Sc$_{3}$AgC (Imma)
functional: DFT-r2SCAN
formation energy: -0.5 eV/atom

CaLa$_{3}$Sn$_{12}$ (P4/mmm)
functional: DFT-r2SCAN
states at Fermi level with spin-orbit coupling: 0.59 per eV per atom

Tl2HfCl2F4 (C2/m)
functional: r2SCAN+rVV10
electrons per atom (filled shells, Tl 6s): 1.9
band centre from the valence band top (filled shells, Tl 6s): -2.26 eV
electrons per atom (filled shells, Tl 6p): 0.5
band centre from the valence band top (filled shells, Tl 6p): -2.97 eV
electrons per atom (filled shells, Hf 5d): 1.6
band centre from the valence band top (filled shells, Hf 5d): -3.87 eV

Mo3Zn2N (P4132)
functional: DFT-r2SCAN
nearest neighbours (Mo–N): 2.12 Å
nearest neighbours (Zn–Zn): 2.51 Å

LiHfPd$_{6}$ (P4/mmm)
functional: DFT-r2SCAN
mean Bader charge (Li): 0.87 e
mean Bader charge (Hf): 1.87 e
mean Bader charge (Pd): -0.46 e

MnV(P$_{2}$O$_{7}$)$_{2}$ (P1)
functional: r2SCAN+U
nearest neighbours (P–O): 1.47 Å
nearest neighbours (V–O): 1.84 Å
nearest neighbours (Mn–O): 1.92 Å

Fe$_{2}$Ga (P$\bar{6}$2m)
functional: DFT-r2SCAN
remark: elastically unstable
density: 7.99 g/cm³

KIrV$_{2}$O$_{8}$ (C2/m)
functional: DFT-HSE06
computed band gap: 0.0 eV